Calculated properties

Mo (space group Im-3m), Cu_Mo-O_i pair, 108-site supercell by r2SCAN → Cu–O interatomic distance (most energetically favourable geometry identified) 1.96 Å